First-principles data

Calculations on a 2D form of MoW<sub>3</sub>P<sub>4</sub>Br<sub>4</sub> with DFT-PBEsol (remark: doubtful: it includes the strain energy of another functional's geometry) yield an enthalpy of mixing from the two-dimensional end members MoPBr and WPBr of the same structure type of -2.555 meV per atom.